Task: estimate the r²SCAN+U result for francium tungsten fluoride (Fr₃WF₇) [P4/mbm].
Answer: average Bader volume per Fr atom 39.7 Å3, average Bader volume per W atom 11.3 Å3 and average Bader volume per F atom 16.5 Å3

Task: estimate the r²SCAN+U result for braunite Mn₇SiO₁₂.
Answer: average Bader volume per Mn atom 8.5 Å3, average Bader volume per Si atom 2.7 Å3 and average Bader volume per O atom 12.4 Å3

Task: estimate the DFT (r2SCAN) result for Sc₂Pd₂Ga intermetallic [Immm].
Answer: average Bader volume per Sc atom 11.7 Å3, average Bader volume per Pd atom 23.7 Å3 and average Bader volume per Ga atom 19.7 Å3

Task: estimate the DFT (r2SCAN) result for LaScPt2 [Amm2].
Answer: average Bader volume per La atom 20.0 Å3, average Bader volume per Sc atom 11.9 Å3 and average Bader volume per Pt atom 28.0 Å3